Calculated properties

* Ga4Mg7La3 in C2/m: DFT-r2SCAN mean Bader basin volume V_Bader of La 26.5 Å^3, mean Bader basin volume V_Bader of Mg 11.7 Å^3, mean Bader basin volume V_Bader of Ga 43.3 Å^3